At the r2SCAN+rVV10 level, an O dangling bond (backed by two Al) with added H near the interface of amorphous Al2O3 on monolayer MoS2 (1.3 Å into the amorphous Al2O3 from interface 1) (remark: one site in one model; shallow levels aren't counted; a lower structure may be missing) shows a stable charge across the gap of monolayer MoS2 of 0.00 e. At the TASK level, S_O near the a-SiO2/monolayer MoS2 interface (at a depth of 7.0 Å in amorphous SiO2 from interface 2, 2-fold coordinated by Si) (remark: one site in one model; shallow levels aren't counted) shows a stable charge across the gap of monolayer MoS2 of 0.00 e. According to HISS, an O dangling bond (backed by two Hf) with added H near the interface of amorphous HfO2 on monolayer MoS2 (1.4 Å into the amorphous HfO2 from interface 2) (remark: one site in one model; shallow levels aren't counted; a lower structure may be missing) has a stable charge across the gap of monolayer MoS2 of 0.00 e.